1. GeSn3O8 (space group P2/m), neutral Sn vacancy (site 1 of 2), 48-atom cell, from the pure elements: MACE-MPA-0+D3(BJ) (machine-learned potential) formation energy E_f 11.41 eV
2. NaAlI4 (sodium aluminum iodide) (space group Pnma, #62), neutral missing Na atom (v_Na), 24-atom cell, chemical potentials of the pure elements: PBEsol formation energy E_f 3.40 eV
3. Cu2InScO4 (copper indium scandium oxide) (space group P-3m1, #164), neutral missing Cu atom (v_Cu), 32-atom cell, chemical potentials of the pure elements: PBEsol formation energy E_f 1.34 eV
4. 4H(b)-TaSe2, neutral missing Ta atom (v_Ta) (site 2 of 2), 36-atom simulation cell, Se-rich chemical potentials: optB88-vdW (remark: doubtful: it includes the strain energy of another functional's geometry) formation energy E_f 1.40 eV
5. HfZrO4 (space group P-4m2), neutral Zr vacancy, 24-atom cell, from the pure elements: PET-OMat-S (machine-learned potential) formation energy E_f 16.09 eV
6. ordered Hf0.5Zr0.5S1.5Te0.5, neutral missing Zr atom (v_Zr) in a sheet, 36-atom cell, chemical potentials of the pure elements: MACE-MPA-0 (machine-learned potential) formation energy E_f 5.28 eV
7. ordered Ga0.6Al0.4P0.8As0.2 (space group Cm, #8), neutral H in an interstitial position (H_i), 30-atom cell, chemical potentials of the pure elements: MS2 (remark: doubtful: it includes the strain energy of another functional's geometry) formation energy E_f 2.00 eV
8. orthorhombic PtSi, neutral N in an interstitial position (N_i), 32-atom simulation cell, Si-rich chemical potentials: r2SCAN (remark: doubtful: it includes the strain energy of another functional's geometry) formation energy E_f 1.64 eV